a mean-field microkinetic model on RPBE//rev-vdW-DF2 (worse than guessing on published processes) predicts that thermal atomic layer deposition of iridium on Ir(111) from alternating pulses of IrF6 and AlH3(N(CH3)3) (doses: 10 Pa for 2 s then 100 Pa for 10 s, with 5 s purges) (remark: this model missed its lab check; no growth of Ir, with solid AlF3 favoured; that may be false, as this functional puts deposition too far uphill) has a net growth per cycle (GPC) of Ir at 100 °C of 0.00 atoms/nm².